DFT results

crystal	space group	functional	result
Ag$_2$Mg$_6$La	P4/mmm, No. 123	DFT-r2SCAN	imaginary part of the interband dielectric function at 3 eV 4.9; imaginary part of the interband dielectric function at 5 eV 1.8
InRu$_4$Zr$_5$	P4/mmm, No. 123	DFT-r2SCAN	imaginary part of the interband dielectric function at 0.5 eV 94; imaginary part of the interband dielectric function at 0.75 eV 53; imaginary part of the interband dielectric function at 1 eV 45; imaginary part of the interband dielectric function at 1.25 eV 30; imaginary part of the interband dielectric function at 1.5 eV 33; imaginary part of the interband dielectric function at 2 eV 25
Al$_3$Zn$_8$Ca$_3$	Immm, No. 71	DFT-r2SCAN	imaginary part of the interband dielectric function at 3 eV 11; imaginary part of the interband dielectric function at 5 eV 4.8
AlLi$_2$K$_3$F$_9$	P$\bar{3}$m1, No. 164	DFT-r2SCAN	imaginary part of the interband dielectric function at 0.5 eV 7.6; imaginary part of the interband dielectric function at 0.75 eV 2.7; imaginary part of the interband dielectric function at 1 eV 0.78; imaginary part of the interband dielectric function at 1.25 eV 0.35; imaginary part of the interband dielectric function at 1.5 eV 0.18; imaginary part of the interband dielectric function at 2 eV 0.03
Sc2MgAg	P4/mmm	DFT-r2SCAN	imaginary part of the interband dielectric function at 3 eV 7.1; imaginary part of the interband dielectric function at 5 eV 6.2
Ag5In2Sn	I4/mmm	DFT-r2SCAN	imaginary part of the interband dielectric function at 0.5 eV 110; imaginary part of the interband dielectric function at 0.75 eV 47; imaginary part of the interband dielectric function at 1 eV 42; imaginary part of the interband dielectric function at 1.25 eV 33; imaginary part of the interband dielectric function at 1.5 eV 27; imaginary part of the interband dielectric function at 2 eV 18
GaEu$_2$O$_3$F	P4/nmm, No. 129	DFT-r2SCAN	imaginary part of the interband dielectric function at 0.5 eV 1.9; imaginary part of the interband dielectric function at 0.75 eV 1.1; imaginary part of the interband dielectric function at 1 eV 0.82; imaginary part of the interband dielectric function at 1.25 eV 0.80; imaginary part of the interband dielectric function at 1.5 eV 0.94; imaginary part of the interband dielectric function at 2 eV 2.7
Ga$_2$Zr$_4$CN	P$\bar{3}$m1, No. 164	DFT-r2SCAN	imaginary part of the interband dielectric function at 3 eV 12; imaginary part of the interband dielectric function at 5 eV 8.4
Ir$_2$MgSc$_2$	Immm, No. 71	DFT-r2SCAN	imaginary part of the interband dielectric function at 0.5 eV 36; imaginary part of the interband dielectric function at 0.75 eV 43; imaginary part of the interband dielectric function at 1 eV 30; imaginary part of the interband dielectric function at 1.25 eV 21; imaginary part of the interband dielectric function at 1.5 eV 17; imaginary part of the interband dielectric function at 2 eV 17
GaPt$_6$Ba$_2$Sb	C2/m, No. 12	DFT-r2SCAN	imaginary part of the interband dielectric function at 3 eV 11; imaginary part of the interband dielectric function at 5 eV 5.3
Ca3Zn2In	P4/mmm	DFT-r2SCAN	imaginary part of the interband dielectric function at 0.5 eV 42; imaginary part of the interband dielectric function at 0.75 eV 22; imaginary part of the interband dielectric function at 1 eV 9.7; imaginary part of the interband dielectric function at 1.25 eV 7.1; imaginary part of the interband dielectric function at 1.5 eV 8.0; imaginary part of the interband dielectric function at 2 eV 11
chalcopyrite copper indium diselenide	-	DFT-r2SCAN	imaginary part of the interband dielectric function at 0.5 eV 3.0; imaginary part of the interband dielectric function at 0.75 eV 2.9; imaginary part of the interband dielectric function at 1 eV 3.0; imaginary part of the interband dielectric function at 1.25 eV 3.2; imaginary part of the interband dielectric function at 1.5 eV 3.8; imaginary part of the interband dielectric function at 2 eV 7.9
In$_4$Pd$_6$Ba	P$\bar{6}$m2, No. 187	DFT-r2SCAN	imaginary part of the interband dielectric function at 3 eV 9.1; imaginary part of the interband dielectric function at 5 eV 5.0
In$_2$Pd$_4$Ba$_3$	C2/m, No. 12	DFT-r2SCAN	imaginary part of the interband dielectric function at 3 eV 7.5; imaginary part of the interband dielectric function at 5 eV 4.2
CuTaSi	Pnma, No. 62	DFT-r2SCAN	imaginary part of the interband dielectric function at 0.5 eV 71; imaginary part of the interband dielectric function at 0.75 eV 51; imaginary part of the interband dielectric function at 1 eV 34; imaginary part of the interband dielectric function at 1.25 eV 28; imaginary part of the interband dielectric function at 1.5 eV 23; imaginary part of the interband dielectric function at 2 eV 16
Pt2Cu3Zn8	C2/m	DFT-r2SCAN	imaginary part of the interband dielectric function at 3 eV 12; imaginary part of the interband dielectric function at 5 eV 5.9
Ni2InGa	P4/mmm	DFT-r2SCAN	imaginary part of the interband dielectric function at 0.5 eV 13; imaginary part of the interband dielectric function at 0.75 eV 4.6; imaginary part of the interband dielectric function at 1 eV 4.0; imaginary part of the interband dielectric function at 1.25 eV 5.5; imaginary part of the interband dielectric function at 1.5 eV 9.2; imaginary part of the interband dielectric function at 2 eV 16
Sc3Hf2Cu3	Immm	DFT-r2SCAN	imaginary part of the interband dielectric function at 3 eV 12; imaginary part of the interband dielectric function at 5 eV 7.8
ZnNbTi	P4/nmm, No. 129	DFT-r2SCAN	imaginary part of the interband dielectric function at 0.5 eV 35; imaginary part of the interband dielectric function at 0.75 eV 60; imaginary part of the interband dielectric function at 1 eV 67; imaginary part of the interband dielectric function at 1.25 eV 52; imaginary part of the interband dielectric function at 1.5 eV 43; imaginary part of the interband dielectric function at 2 eV 22
Re$_2$Lu$_5$C$_7$	Cmmm, No. 65	DFT-r2SCAN	imaginary part of the interband dielectric function at 0.5 eV 23; imaginary part of the interband dielectric function at 0.75 eV 19; imaginary part of the interband dielectric function at 1 eV 17; imaginary part of the interband dielectric function at 1.25 eV 14; imaginary part of the interband dielectric function at 1.5 eV 13; imaginary part of the interband dielectric function at 2 eV 14
MgCrAu6	P4/mmm	DFT-r2SCAN	imaginary part of the interband dielectric function at 3 eV 8.9; imaginary part of the interband dielectric function at 5 eV 5.0
YIrGa5	P4/mmm	DFT-r2SCAN	imaginary part of the interband dielectric function at 3 eV 16; imaginary part of the interband dielectric function at 5 eV 10
Au$_2$AgMg$_5$	Pbam, No. 55	DFT-r2SCAN	imaginary part of the interband dielectric function at 0.5 eV 130; imaginary part of the interband dielectric function at 0.75 eV 83; imaginary part of the interband dielectric function at 1 eV 49; imaginary part of the interband dielectric function at 1.25 eV 29; imaginary part of the interband dielectric function at 1.5 eV 15; imaginary part of the interband dielectric function at 2 eV 9.2
GaZn$_8$	I4/mmm, No. 139	DFT-r2SCAN	imaginary part of the interband dielectric function at 3 eV 13; imaginary part of the interband dielectric function at 5 eV 1.6